Computed values

- O diffusion along the coincidence interface of Ir(111) with bcc Ta(110), 6:5 coincidence cell, rotation angle 19.5°, Ta strained by 0.8% and -1.3%: r2SCAN (remark: this method missed its lab check; an idealized interface; metastable, as the host can rebuild around the defect; the defect probably lies lower away from the interface) segregation energy from the energetically most favorable site in bulk iridium (negative if exothermic) -2.97 eV